We ran r²SCAN on monoclinic LiYSiO4 (Cc, monoclinic) and found that its net moment is 0.0 μB per atom.
We ran GGA-PBE on L10 VPt and found that its net moment is 0.0 μB per atom.
We ran r2SCAN+U on VOF2 (Cc) (remark: the magnetic order is undecided) and found that its net moment is 0.2 μB per atom.
When tetragonal VCuSi2 (P4/nmm, tetragonal) is calculated with r²SCAN, the net moment is 0.0 μB per atom.
When orthorhombic RbAg2Br3 (Cmc2_1, orthorhombic) is calculated with r2SCAN+rVV10, the net moment is 0.0 μB per atom.
When tetragonal ordered Hg0.5Cd0.5Te (P-4m2, tetragonal) is calculated with r2SCAN+rVV10, the net moment is 0.0 μB per atom.
When HgP2N4 (Ama2) is calculated with r2SCAN+rVV10, the net moment is 0.0 μB per atom.
When monoclinic Be3BrF5 (C2, monoclinic) is calculated with r²SCAN, the net moment is 0.0 μB per atom.
When tetragonal LiMnN (P4/nmm, tetragonal) is calculated with r2SCAN+rVV10, the net moment is 0.0 μB per atom.
We ran r²SCAN on MoCoP (Pnma) and found that its net moment is 0.0 μB per atom.
When monoclinic TlAsO2 (Cc, monoclinic) is calculated with r2SCAN+rVV10, the net moment is 0.0 μB per atom.
When CuZn2AlTe4 (I-4) is calculated with r²SCAN, the net moment is 0.0 μB per atom.
When orthorhombic SnTaS3 (Pnma, orthorhombic) is calculated with r2SCAN+rVV10, the net moment is 0.0 μB per atom.
When CsRbF2 (R-3m) is calculated with r2SCAN+rVV10, the net moment is 0.0 μB per atom.
When Cs2KScF6 (Fm-3m) is calculated with HSE, the net moment is 0.0 μB per atom.
We ran r²SCAN on Ba5PdInPb (Fmmm) and found that its net moment is 0.0 μB per atom.